Computed values

Si2ON2 (Cmc21)
functional: r²SCAN
volumetric mass density: 2.80 g/cm^3
energy above the convex hull of competing phases: -26 meV atom⁻¹
atomisation energy per atom: 6.18 eV atom⁻¹
expt.: density 2.81 g/cm³ (orthorhombic, theoretical (full) density)

ScLiS2 (P-3m1)
functional: r²SCAN
volumetric mass density: 2.67 g/cm^3
energy above the convex hull of competing phases: 28 meV atom⁻¹
atomisation energy per atom: 4.87 eV atom⁻¹

Mo3SI4 (C2/m), spin-unpolarized
functional: r²SCAN
volumetric mass density: 4.87 g/cm^3
atomisation energy per atom: 3.65 eV atom⁻¹

Zn4Au3Ir (R3)
functional: r²SCAN
volumetric mass density: 14.06 g/cm^3
energy above the convex hull of competing phases: 43 meV atom⁻¹
atomisation energy per atom: 3.10 eV atom⁻¹
electronic density of states at the Fermi level N(EF): 0.36 per eV per atom

Fe2OCl4 (C2/m)
functional: r²SCAN+U
volumetric mass density: 2.54 g/cm^3

half-Heusler ZnLiN
functional: r²SCAN
volumetric mass density: 4.98 g/cm^3
energy above the convex hull of competing phases: -96 meV atom⁻¹
atomisation energy per atom: 3.00 eV atom⁻¹
expt.: density 4.61 g/cm³ (antifluorite type)

MnRu2P (Fm-3m)
functional: r²SCAN
volumetric mass density: 9.47 g/cm^3
energy above the convex hull of competing phases: 158 meV atom⁻¹
atomisation energy per atom: 5.14 eV atom⁻¹
electronic density of states at the Fermi level N(EF): 0.59 per eV per atom

Bi2O3 (R-3c)
functional: r²SCAN+D4
volumetric mass density: 9.73 g/cm^3
expt.: Bi2O3 (monoclinic, P21/c): density 9.04 g/cm³

ThCBr (C2/m)
functional: r²SCAN+rVV10
volumetric mass density: 7.63 g/cm^3
energy above the convex hull of competing phases: -85 meV atom⁻¹
atomisation energy per atom: 6.44 eV atom⁻¹
electronic density of states at the Fermi level N(EF): 0.38 per eV per atom

VAlBO4 (Pnma)
functional: r²SCAN
volumetric mass density: 4.24 g/cm^3
energy above the convex hull of competing phases: 50 meV atom⁻¹
atomisation energy per atom: 6.45 eV atom⁻¹

IrTiNa2O6 (P21/c)
functional: r²SCAN
volumetric mass density: 5.85 g/cm^3
atomisation energy per atom: 5.02 eV atom⁻¹
electronic density of states at the Fermi level N(EF): 0.123 per eV per atom

HgBF4 (C2)
functional: r²SCAN
volumetric mass density: 5.24 g/cm^3
atomisation energy per atom: 4.20 eV atom⁻¹